{"formula": "CaTa₂O₆", "sg": "P3̄1m, no. 162", "xc": "DFT (LDA)", "me* [m₀]": 1.27}
{"formula": "NaLiBe₂As₂", "sg": "P3̄m1, no. 164", "xc": "PET-OMAD-S (machine-learned potential)", "average volume per atom [Å3/atom]": 16.7}
{"formula": "W3VC2Si2", "sg": "P3m1", "case": "on the lattice of W3TiC2Si2", "xc": "PBEsol+SOC", "calculated energy band gap [eV]": 0.00}
{"formula": "InGa2AsSb2", "sg": "P3m1", "xc": "DFT (LDA)", "density of states within about 0.2 eV of the Fermi energy [states/eV per atom]": 0.082}
{"formula": "In₂SSe₂", "sg": "Cm, no. 8", "xc": "TM", "hole effective mass (harmonic mean over directions) [m₀]": 0.935}
{"formula": "Na₂AgTlBr₅Cl", "sg": "P1, no. 1", "xc": "DFT (LDA)", "calculated energy band gap [eV]": 0.21}
{"formula": "YCuTeS", "sg": "Cm", "xc": "DFT-PBEsol", "calculated energy band gap [eV]": 0.52}
{"formula": "Bi₂O₂S", "sg": "P3̄m1, no. 164", "case": "+2% biaxial strain in the (0001) plane, other dimensions held", "xc": "AM05", "wavenumber of the lowest-lying optical phonon at the Brillouin zone centre (negative if imaginary) [cm-1]": 63.09}